optB86b-vdW run on ordered WS0.5SeTe0.5 in P3m1, no. 156, under biaxial strain of +1.6% in the (0001) plane finished: energy relative to the unstrained cell = 7.173 meV/atom, mean in-plane stress, positive in tension = 3.361 GPa
HSE06+D3(BJ) run on ordered HfS1.5Se0.5 in Pm, no. 6 finished: calculated smallest direct gap = 1.773 eV
DFT-PBEsol run on MgNb2S4 in Pnnm, no. 58 (remark: doubtful) finished: electron effective mass = 0.54 electron masses
DFT (LDA) run on zinc selenide in P42/mnm, no. 136, under biaxial strain of +1.5% in the (100) plane, other dimensions fixed finished: hole mass (harmonic mean over directions) = 0.344 m_e; vs measured: unstrained ZnSe (zincblende, F-43m): hole mass = 0.6 m_e (300 K)
DFT (r2SCAN) run on TiWO5 in Pmc21, no. 26, uniaxial strain ∥ [100]: +1.5% finished: electron effective mass = 1.09 electron masses
DFT (LDA) run on ordered AgCd0.5Zn1.5GaS4 in P1, no. 1, under 8 GPa finished: hole mass (harmonic mean over directions) = 0.470 m_e
DFT (r2SCAN) run on K2TaBr6 in Fm-3m, no. 225, uniaxial ε_[110] = +2.4%, ε⊥ = 0 finished: mean distance to the nearest neighbour = 2.817 Å, shortest distance from K to its first shell of neighbours = 3.706 Å, longest distance from K to its first shell of neighbours = 3.795 Å
r2SCAN-L run on Co3Ni in P-6m2, no. 187, under biaxial strain of -0.5% in the (0001) plane finished: volume = 11 Å³ per atom
MACE-MPA-0 (machine-learned potential) run on Ta2Re7 in P-3m1, no. 164 (remark: without LO-TO splitting) finished: highest zone-center phonon = 170 cm⁻¹
HSE06+D3(BJ) run on C17H13F3O5S in P-1, no. 2, under 1 GPa finished: lowest optical phonon at the zone centre (negative if imaginary) = 31.93 cm⁻¹
SevenNet-0+D3(BJ) (machine-learned potential) run on ordered Zr0.5Ti0.5PdSi in R3m, no. 160 finished: bulk modulus = 153 GPa
HLE17 run on Ti5Ni3 in P4/mmm, no. 123 finished: density of states within about 0.2 eV of the Fermi level = 1.271 states/eV per atom